Computed values

tetragonal Cs2Li2SSe (P4mm) | r2SCAN meta-GGA (remark: doubtful) | CBM effective mass 0.66 m0
rhombohedral In3Ga5P2As6 (R3m), +2.4% [1-100]/[0001] shear strain | PET-OMAD-S (machine-learned potential) | lowest ω_opt(Γ) (< 0 if imaginary) 23.94 1/cm
tetragonal Mg2SiTe4 (I-42m) | DSH | computed E_g^dir 3.206 eV
MgCN2 (P63/mmc), at 1.5 GPa | r2SCAN meta-GGA | volumetric change -1.464 %
Ga4S4TeSe (Imm2) | DFT (PBEsol) | Voigt–Reuss–Hill shear modulus 19.71 GPa | modulus of elasticity (Hill average) 47.81 GPa | maximum phonon frequency at Γ (simulation cell) 380.1 1/cm | mixing energy relative to Ga2S2Te and Ga2S2Se in the I41md structure 1.658 meV per atom | Poisson's ratio (Voigt–Reuss–Hill average) 0.213 | polycrystalline longitudinal elastic wave velocity v_l 3.629 km s⁻¹
monoclinic C2Br4S2 (P21/c), lattice parameters set to C2Cl4S2 values | ωB97X | computed E_gap 8.50 eV
tetragonal Ca4Bi2O (I4/mmm), +4.5% [001]/[110] shear strain | HSE06 hybrid DFT | computed E_gap 1.35 eV
monoclinic TaSi4GeC4 (Cm) | DFT-LDA | average DOS within approximately ±0.2 eV of the Fermi level 0.281 states/eV per atom
InGaP2 (R3m) | DFT (PBEsol) | lowest ω_opt(Γ) (< 0 if imaginary) 45.61 1/cm | mean κ_lat (T = 300 K) 28.18 W m-1 K-1 | lattice thermal conductivity perpendicular to the c axis at room temperature 29.99 W m-1 K-1 | c-axis component of the lattice thermal conductivity tensor at room temperature 24.55 W m-1 K-1 | lattice thermal conductivity (κ_xx + κ_yy + κ_zz)/3 at room temperature with one isotope per element 28.79 W m-1 K-1
triclinic RbScGeBr5Cl (P1) | DFT (PBEsol) (remark: doubtful) | directionally averaged hole effective mass (harmonic mean) 5.679 m0
HfSn2PtS8 (C2/m), -1.5% biaxial strain in the (100) plane | HSE06 hybrid DFT | computed E_g^dir 1.665 eV | E(ε) − E(0) 2.408 meV per atom | average of the two in-plane principal stresses (tension taken as positive) -1.175 GPa
CoBiSe (Pmn21) | PET-OMat-S (machine-learned potential) | lowest ω_opt(Γ) (< 0 if imaginary) 76.59 1/cm